Calculated properties

* Cd3S2Te (space group Cm): PBEsol hole effective mass (harmonic mean over directions) 0.193 m_0
* ZrTa2Se4Te2 (space group P3m1): HSE06 DOS within ~0.2 eV of EF 0.418 states/eV per atom